First-principles data

We ran ωB97M-V//ωB97X-D3(BJ) on the gas-phase dissociation TiCp(NH2)3 → Ti(NH2)3 + Cp (remark: not checked against measurements) and found that its bond cleavage energy at 0 K is 3.15 eV.

We ran rev-vdW-DF2 with HSE06 band edges on an As_Se center in 2H-tungsten diselenide (each chemical potential set to the energy per atom of the pure element) (remark: not checked against measurements) and found that its defect formation enthalpy with the Fermi energy at midgap is 1.02 eV and its stable charge state q at midgap EF is -1 e.